* a-Al2O3 with a surface OH coverage of 7.2 per nm², dimethylbis(methylcyclopentadienyl)hafnium adsorbed, supercell area of 2.22 nm²: transition-state theory on optB88-vdW//r2SCAN+rVV10 (remark: not checked against measurements; includes a surface proton's move; one patch of a glass that a learned potential made; the slab has a lower form) Arrhenius activation energy for molecular desorption (250 °C) 1.08 eV, log10 of the first-order rate constant for molecular desorption in s⁻¹ at 150 °C 5.1, log10 of the first-order rate constant for molecular desorption in s⁻¹ at 250 °C 7.6, log10 of the first-order rate constant for molecular desorption in s⁻¹ at 350 °C 9.2, log10 of the first-order rate constant for molecular desorption in s⁻¹ at 450 °C 10.4
* gas-phase dissociative ionization e⁻ + MoCl2(OMe) → MoCl(OMe) + Cl⁺ + 2 e⁻: CCSD(T)//ωB97X-D3(BJ) (remark: not checked against measurements) thermodynamic threshold (T = 0 K) 17.10 eV